DFT results

Task: estimate the DFT-r2SCAN result for crystalline Re/a-ZrO2, with 4.5 interfacial O atoms per nm² (remark: a learned potential made the glass; this method failed its lab check).
Answer: effective work function 4.441 eV

Task: estimate the DFT-r2SCAN result for crystalline V3YN4 on amorphous ZrO2 with 7 O/nm² between them (remark: a learned potential made the glass; this method failed its lab check).
Answer: effective work function 4.982 eV

Task: estimate the DFT-r2SCAN result for crystalline MoC on amorphous HfSiO4 with 4.5 O/nm² between them (remark: a learned potential made the glass; this method failed its lab check).
Answer: effective work function 4.568 eV

Q: What does DFT-r2SCAN give for MoZn/a-SiO2 (remark: a learned potential made the glass)?
A: The effective work function is 4.011 eV, the work function of the parted electrode is 4.114 eV and the unrelaxed work of separation is 0.552 J/m².

Q: What does DFT-r2SCAN give for largely disordered CdNi/a-HfSiO4, with 7 interfacial O atoms per nm² (remark: a learned potential made the glass; this method failed its lab check)?
A: The effective work function is 5.034 eV.

Q: What does DFT-r2SCAN give for crystalline Zr3HfN4 on amorphous HfO2 with 4.5 O/nm² between them (remark: a learned potential made the glass; this method failed its lab check)?
A: The effective work function is 4.119 eV.

Task: estimate the DFT-r2SCAN result for largely disordered La3Hf/a-Al2O3, with 4.5 interfacial O atoms per nm² (remark: a learned potential made the glass; this method failed its lab check).
Answer: effective work function 2.893 eV

Task: estimate the DFT-r2SCAN result for crystalline W3HfN4/a-HfO2, with 4.5 interfacial O atoms per nm² (remark: a learned potential made the glass; this method failed its lab check).
Answer: effective work function 4.498 eV

Task: estimate the DFT-r2SCAN result for largely disordered BaOs on amorphous Al2O3 with 2 O/nm² between them (remark: a learned potential made the glass; this method failed its lab check).
Answer: effective work function 2.956 eV

Q: What does DFT-r2SCAN give for crystalline Ti3AlC4 on amorphous Al2O3 with 4.5 O/nm² between them (remark: a learned potential made the glass; this method failed its lab check)?
A: The effective work function is 3.805 eV.

Q: What does DFT-r2SCAN give for crystalline W3HfN4/a-ZrO2, with 7 interfacial O atoms per nm² (remark: a learned potential made the glass; this method failed its lab check)?
A: The effective work function is 4.642 eV.

Task: estimate the DFT-r2SCAN result for crystalline Ir3Ta on amorphous Al2O3 (remark: a learned potential made the glass; this method failed its lab check).
Answer: effective work function 4.812 eV

Q: What does DFT-r2SCAN give for Fe3Re/a-ZrO2 (remark: a learned potential made the glass; this method failed a lab check: effective work function on HfO₂)?
A: The effective work function is 4.276 eV.

Task: estimate the DFT-r2SCAN result for Rh3Ru on amorphous ZrO2 (remark: a learned potential made the glass; this method failed a lab check: effective work function on HfO₂).
Answer: effective work function 4.644 eV

Task: estimate the DFT-r2SCAN result for crystalline NbRu on amorphous HfSiO4 with 2 O/nm² between them (remark: a learned potential made the glass; this method failed its lab check).
Answer: effective work function 4.356 eV

Task: estimate the DFT-r2SCAN result for crystalline Nb3Rh/a-ZrO2, with 2 interfacial O atoms per nm² (remark: a learned potential made the glass; this method failed its lab check).
Answer: effective work function 3.884 eV